optB88-vdW//rev-vdW-DF2 gives the reaction CH3N(CH3)CH2CH2NCH3* → CH3N(CH3)CH2CH2NCH2* + H* on Ni/Si-terminated NiSi(111) (remark: the same calculation in rev-vdW-DF2 missed its lab check) an activation barrier from the adsorbed reactant of 0.89 eV.